Simulation summary

Crystal  Space group  Case  Theory  Remark  Electron effective mass m* [m₀]  experimental value
CuInP2Se6  -  sheet, uniaxial ε = +2% along the shortest lattice translation  PBEsol  -  0.17  -
27R-SiC  -  +3% (0001) biaxial strain, out-of-plane dimension fixed  GFN1-xTB (tight binding)  -  0.61  unstrained SiC (phase not stated): electron mass 0.6 m_e (mean value)
Al3Ga3WO12  R3, No. 146  -  LDA  doubtful  5.16  -
Sc4InN5  Immm, No. 71  +0.8% (010) biaxial strain  PBE  -  0.32  -
MgZn2O3  Cc, No. 9  -  PBEsol  -  0.23  -
Li3LaPAs  P3m1, No. 156  -  LDA  -  0.29  -
MgO  -  -  LDA  -  0.36  -
SnPtS4  P3m1, No. 156  -  r²SCAN+D3(BJ)  -  0.53  -
InGa5P3As3  Cm, No. 8  -  PBEsol+D3(BJ)  -  0.08  -
Cd2AlIn3O8  R-3m  +3.6% biaxial strain in the (0001) plane  LDA  -  0.14  -
anti-K2NiF4-type Ca4Sb2O  -  +1.6% (001) biaxial strain  PBE+D3(BJ)  -  0.21  -
Mg3H4O5  P-3m1, No. 164  +2% axial strain in the [1-100] direction  PBEsol+D3  -  0.42  -
In3Ga2P4As  R3m  at 2 GPa  PBE+D3  -  0.06  -
In4Se3S  P3m1, No. 156  -  PBEsol+D3  -  0.09  -
In5P2As3  Imm2, No. 44  -  rSCAN  -  0.03  -
In5AlP6  P3m1  -  PBEsol+D3(BJ)  -  0.09  -
WMoO6  P4cc  -0.75% biaxial strain in the (001) plane  PBEsol  doubtful  0.25  -
Pb3HfZr2S9  Cmmm  -  PBEsol  -  0.29  -
Cd3ZnTe4  Cm, No. 8  +3% (001) biaxial strain  r²SCAN  -  0.09  -
GeTeO4  Cmmm, No. 65  at p = 20 GPa  PBE+SOC  doubtful: the gap is so narrow that the bands may be inverted  0.77  -
BaB2S4  Cc  +2.4% biaxial strain in the (100) plane, other dimensions held  PBEsol  -  1.10  -
NiV2O6  C2/m, No. 12  -  PBEsol  doubtful  5.23  -
KNaMgF4  I4mm, No. 107  -  revPBE+D3(BJ)  -  0.57  -
HfZr3O8  Cmmm, No. 65  -  optB88-vdW  -  0.85  -